Simulation summary

| Compound | Symmetry | Theory | Remark | Density of states N(E) averaged over approximately E_F ± 0.2 eV [states/eV per atom] |
|---|---|---|---|---|
| Pd5AuIn2 | I4/mmm | OFR2 | doubtful: the average over energy may be far from the value at the Fermi level itself, and can even change the other way | 0.528 |